| compound | system | functional | remark | log10 of the reaction probability per collision from the gas (300 °C, if the layer doesn't block it) |
|---|---|---|---|---|
| surface step chd* → cyclo[CH2CHCHCHCHCH]* + H* on the Ru(0001) surface carrying 2.9 preadsorbed PF3 per nm² | 1.02 nm² cell, chd: 1,3-cyclohexadiene | harmonic transition-state theory on rev-vdW-DF2 | this method missed its lab check on clean surfaces' barriers; any barrier to entering the layer is left out; may be too fast, as any rise to the separated fragments isn't counted | 0.0 |
| reaction Ir(C2H4)2(Cp)* → Ir(C2H4)2* + (Cp)* on Ir(111) precovered with 1.9 (Cp) per nm² | lateral cell area: 1.61 nm² | harmonic transition-state theory on RPBE//rev-vdW-DF2 | the layer has a lower arrangement that the search missed; the path may rise further; any barrier to entering the layer is left out; only an estimate, as no saddle converged; may be too fast, as any rise to the separated fragments isn't counted | -23.2 |